{"compound": "NiCoNb₂Si₄", "space_group": "Pm, #6", "method": "r2SCAN meta-GGA", "density [g/cm³]": 6.611, "mean distance to the nearest neighbour [Å]": 2.394, "lattice constant a [Å]": 4.965, "lattice constant b [Å]": 3.793, "lattice constant c [Å]": 6.033, "β of the conventional cell [°]": 113.2}
{"compound": "cobalt arsenic sulfide", "space_group": "P2₁/c, #14", "method": "r2SCAN meta-GGA", "density [g/cm³]": 6.264, "mean distance to the nearest neighbour [Å]": 2.269, "lattice constant a [Å]": 5.732, "lattice constant b [Å]": 5.552, "lattice constant c [Å]": 5.722, "β of the conventional cell [°]": 105.0, "measured": "CoAsS (cobaltite, Pca21): density = 6.3 g/cm³ (given as specific gravity)"}
{"compound": "SnZrTiS₆", "space_group": "R3̄, #148", "system": "ordered, space group R3̄, 0% unlike pairs", "method": "r²SCAN+rVV10", "density [g/cm³]": 3.797, "mean distance to the nearest neighbour [Å]": 2.509, "lattice constant a [Å]": 6.223, "lattice constant c [Å]": 35.22}
{"compound": "CeOI2", "space_group": "R3m", "method": "rev-vdW-DF2", "density [g/cm³]": 6.261, "mean distance to the nearest neighbour [Å]": 2.778, "lattice constant a [Å]": 3.936, "lattice constant c [Å]": 24.31, "mean distance from the Ce site to its 3 nearest neighbours [Å]": 2.273}
{"compound": "PtFe₂", "space_group": "C2/m, #12", "method": "GGA-PBEsol", "density [g/cm³]": 13.15, "mean distance to the nearest neighbour [Å]": 2.503, "lattice constant a [Å]": 8.990, "lattice constant b [Å]": 2.783, "lattice constant c [Å]": 6.627, "β of the conventional cell [°]": 110.8}
{"compound": "ScCd₂CuTe₄", "space_group": "I4̄2m, #121", "method": "HSE06 hybrid DFT", "density [g/cm³]": 5.313, "mean distance to the nearest neighbour [Å]": 2.706, "lattice constant a [Å]": 6.426, "lattice constant c [Å]": 12.77, "mean distance from the Sc site to its 4 nearest neighbours [Å]": 2.805}
{"compound": "NbHfCS", "space_group": "P3̄m1, #164", "method": "r2SCAN meta-GGA", "density [g/cm³]": 9.165, "mean distance to the nearest neighbour [Å]": 2.342, "lattice constant a [Å]": 3.356, "lattice constant c [Å]": 23.43}
{"compound": "In₄PdNi₂", "space_group": "R3̄m, #166", "method": "r2SCAN meta-GGA", "density [g/cm³]": 8.438, "mean distance to the nearest neighbour [Å]": 2.627, "lattice constant a [Å]": 4.123, "lattice constant c [Å]": 27.40, "mean distance from the Pd site to its 8 nearest neighbours [Å]": 2.739}
{"compound": "AgZrHf", "space_group": "P4/mmm, #123", "method": "r2SCAN meta-GGA", "density [g/cm³]": 10.04, "mean distance to the nearest neighbour [Å]": 3.011, "lattice constant a [Å]": 3.231, "lattice constant c [Å]": 11.96, "shortest distance from Ag to another atom [Å]": 2.988}
{"compound": "AlInN2", "space_group": "P21/m", "method": "r²SCAN+D3(BJ)", "density [g/cm³]": 4.406, "mean distance to the nearest neighbour [Å]": 1.896, "lattice constant a [Å]": 5.273, "lattice constant b [Å]": 2.958, "lattice constant c [Å]": 8.382, "β of the conventional cell [°]": 101.8}
{"compound": "Al₃Fe₂Mn", "space_group": "Cmmm, #65", "method": "GGA-PBEsol", "density [g/cm³]": 5.724, "mean distance to the nearest neighbour [Å]": 2.468, "lattice constant a [Å]": 4.029, "lattice constant b [Å]": 12.18, "lattice constant c [Å]": 2.928, "mean distance from the Al site to its 12 nearest neighbours [Å]": 2.619}
{"compound": "c-titanium(IV) sulfide", "system": "(110) biaxial strain, ε = +2%", "method": "r2SCAN meta-GGA", "density [g/cm³]": 3.061, "mean distance to the nearest neighbour [Å]": 2.435, "shortest distance from Ti to its first shell of neighbours [Å]": 2.428, "longest distance from Ti to its first shell of neighbours [Å]": 2.447, "strain normal to the (110) plane [%]": -0.996, "measured": "unstrained TiS2 (C6, P-3m1): density = 3.27 g/cm³"}
{"compound": "Nb₂TaSi₃Ge₃", "space_group": "C2, #5", "method": "r2SCAN meta-GGA", "density [g/cm³]": 8.066, "mean distance to the nearest neighbour [Å]": 2.617, "lattice constant a [Å]": 4.883, "lattice constant b [Å]": 8.456, "lattice constant c [Å]": 6.670, "β of the conventional cell [°]": 90.00}
{"compound": "W₅Ta₄Hf", "space_group": "P4/mmm, #123", "method": "r2SCAN meta-GGA", "density [g/cm³]": 17.66, "mean distance to the nearest neighbour [Å]": 2.798, "lattice constant a [Å]": 3.240, "lattice constant c [Å]": 16.32, "mean distance from the Hf site to its 8 nearest neighbours [Å]": 2.885}
{"compound": "YbCsBr₃", "space_group": "Pm3̄m, #221", "method": "HSE06 hybrid DFT", "density [g/cm³]": 4.913}
{"compound": "Ag2Zn3Ga3", "space_group": "R32", "method": "r2SCAN meta-GGA", "density [g/cm³]": 8.022, "mean distance to the nearest neighbour [Å]": 2.594, "lattice constant a [Å]": 7.159, "lattice constant c [Å]": 8.689, "mean distance from the Ga site to its 14 nearest neighbours [Å]": 2.936}